First-principles data

Zn8MgCa7O16 (11-2) surface [Cm] by r2SCAN => surface energy 1.13 J m-2
SnS3 [P21/m] by r2SCAN+rVV10 => shear modulus μ 14 GPa, Young's modulus 34 GPa
Rb4RuO4 [C2/m] by r2SCAN => crystallographic density Dx 4.40 g/cm^3, E_compound − E_competing phases -15 meV/atom, cohesion energy 3.65 eV/atom
half-Heusler BiPdLa (100) surface by r2SCAN => IP 3.58 eV
V2ZrO6 (20-1) surface [Cm] by r2SCAN+U => surface energy 0.70 J m-2
CrLa3N5 [I4/mcm] by r2SCAN+rVV10 => cell volume per atom 14.6 A^3/atom
AlCuTa [Amm2] by r2SCAN => shear modulus μ 112 GPa, Young's modulus 280 GPa
PdOsSb6 [Pn-3] by r2SCAN => calculated band gap Eg 0.00 eV
IrSbTe [P213] by r2SCAN+rVV10 => bulk modulus B 139 GPa
Ba2Sb2O7 [P-1] by r2SCAN => total magnetic moment per atom 0.00 μB/atom
GaRbSe2 [C2/c] by r2SCAN+rVV10 => calculated band gap Eg 2.84 eV
Sc8Se3S4 [C2/m] by r2SCAN+rVV10 => total magnetic moment per atom 0.00 μB/atom
AlTlSc4 [P-6m2] by r2SCAN => largest atom-resolved magnetic moment 0.38 μB, net magnetization 0.16 T, absolute spin polarisation at the Fermi level 75 %, magnetic energy difference ΔE = E_other − EFM (lowest-energy other order) 11 meV per magnetic atom
Ta15MnZn8N32 [P1] by HSE06 => calculated band gap Eg 0.00 eV
AlMoHf (100) surface [Amm2] by r2SCAN => ΔE_ads(H2O) at the r²SCAN level -1.09 eV, ΔE_ads(NH3) at the r²SCAN level -1.38 eV, adsorption energy of H2O relative to that of NH3 at the r²SCAN level 0.291 eV
WHfSi [Pnma] by r2SCAN => equilibrium crystal shape (ECS) elongation 1.03, equilibrium morphology flatness 1.022, Wulff area fraction of the main facet family 33 %, mean specific surface energy of the Wulff polyhedron 2.52 J m-2, formation energy of a 5 nm nanoparticle -0.323 eV/atom, equilibrium crystal shape (ECS) sphericity Ψ 0.94